hybrid DFT (HSE06) run on MnNi4Si2Ge4 (No. 121) finished: density of states within about 0.4 eV of the Fermi level = 0.279 states/eV per atom, spin polarisation near the Fermi level = -13.34 %, largest spin moment on one atom = 4.417 μB
HISS+SOC run on TaNbSn(100) surface (No. 107), 5.3 Å film finished: density of states within about 0.2 eV of the Fermi level = 0.646 states/eV per atom
DFT (r2SCAN) run on Ti4CoAg (No. 123) finished: formation energy = -0.2 eV per atom
N12 run on ScInAl (P-6m2), (11-20) surface, 11.6 Å film finished: surface energy = 1.1 J/m²
hybrid DFT (HSE06) run on Hf6TeS (I222) finished: formation energy = -0.6 eV per atom
DFT (r2SCAN) run on Zr5In3 (No. 65), Mg_In (next to 4 In and 8 Zr), 16.7% Mg finished: lattice constant a = 8.953 Å, lattice constant b = 8.869 Å, lattice constant c = 4.476 Å, mean distance from the doped site to its 12 nearest neighbours = 3.173 Å, change in volume per atom = -0.252 %
DFT (r2SCAN) run on Ba3Se2Po (P-3m1), (10-10) surface, 12.3 Å film finished: surface energy = 0.8 J/m²
DFT (r2SCAN) run on LiCdBO3 (lithium cadmium borate) (No. 2), (110) facet, 4.4 Å film finished: ionization energy = 5.4 eV
r2SCAN+D3(BJ)-ATM run on InAlS3 (C2/m), sheet, 1 layer finished: cleavage energy = 0.2 J/m²
HISS run on LiCaAs(001) surface (No. 62), 3.9 Å film finished: electron affinity = 1.6 eV
HISS run on ThSi2-type yttrium disilicide(110) surface, 11.1 Å film (remark: doubtful: it includes the strain energy of another functional's geometry) finished: surface energy = 0.7 J/m²
LAK run on Al7As4Sb3 (No. 44), Al_Sb[0] (site 2 of 2), 28-atom cell, from the pure elements (remark: doubtful: it includes the strain energy of another functional's geometry) finished: formation energy = 2.9 eV